a-InGaZnO4 (cooling rate 3 K/ps), Ga atom (with a share of the trapped electrons; neighbours O at 1.88, 1.93 and 1.94 Å; nearest metal Zn at 2.40 Å; 1.53 Å from the defect) at an O vacancy holding one H (charge -1; as H on metal; the missing O was bonded to 2 In and 1 Zn; nearest metals Zn at 1.4 Å, Ga at 1.5 Å, In at 2.4 Å, Zn at 2.9 Å and Zn at 3.5 Å) | r2SCAN meta-GGA (remark: such values missed their lab check; a learned potential made the glass; metals trap two of the electrons, and in HSE06 such forms are almost never as stable as charge +1) | NQCC C_Q for Ga-71: -30.9 MHz | electric field gradient asymmetry parameter: 0.44